First-principles data

Within HSE06, Te$_\text{Si}$-In$_\text{Si}$ in Si (spin-polarized, total moment 0 μB at charge state +1 and 1 μB at charge state 0) (remark: depends on the cell's size) is found to have a configuration-coordinate difference ΔQ between the q = +1 and q = 0 equilibrium geometries of 1.22 amu^½ Å and a ΔR$_{max}$ between charge states +1 and 0 of 0.07 angstrom. Within HISS, V$_\text{O}$-W$_\text{Hf}$ in monoclinic HfO$_2$ (O site type: 3 × Hf at mean 2.08 Å, spin polarization 2 μB at q = -2 and 1 μB at q = -3) (remark: the spin is unsure) is found to have a configuration-coordinate difference ΔQ between the q = -2 and q = -3 equilibrium geometries of 2.43 amu^½ Å and a ΔR$_{max}$ between charge states -2 and -3 of 0.09 angstrom. Within DD-r²SCAN, V$_\text{N}$-O$_\text{N}$ in beta-Si$_3$N$_4$ (first N site 3-coordinate by Si, mean 1.73 Å, second N site 3-coordinate by Si, mean 1.74 Å, spin-only moments 0 μB (charge 0) and 1 μB (charge -1), charge 0 in a higher-lying local minimum) is found to have a configuration-coordinate difference ΔQ between the q = 0 and q = -1 equilibrium geometries of 2.94 amu^½ Å and a ΔR$_{max}$ between charge states 0 and -1 of 0.46 angstrom.